DFT results

formula  case  method  remark  result
SiH(NMe2)3 adsorbed on bare GaN(10-10)  coverage 1.01 per nm², intact  r²SCAN+rVV10  at best metastable, as a reacted form is lower in r2SCAN+rVV10  net atoms-in-molecules (Bader) charge on the adsorbate 0.15 e; shift in the local vacuum level above the surface upon adsorption -2.15 eV
HF-dosed β-Si3N4(10-10) with 4.5 nm⁻² NH2 and 4.5 nm⁻² NH, at HF coverage 0.8 nm⁻²  removal of one surface atom as NH3(g), simulation cell with a 1.32 nm² cross-section parallel to the surface  r²SCAN+rVV10  not checked against measurements; an upper bound  minimum removal energy over the sites sampled, any ligands coming from the surface 0.43 eV